Simulation summary

Formula	Space group	Functional	avg. Bader vol. (Ca) [Å³]	avg. Bader vol. (Mg) [Å³]	avg. Bader vol. (I) [Å³]	avg. Bader vol. (Br) [Å³]
Ca3MgI2Br6	No. 12	r²SCAN+rVV10	14.0	6.2	50.6	40.4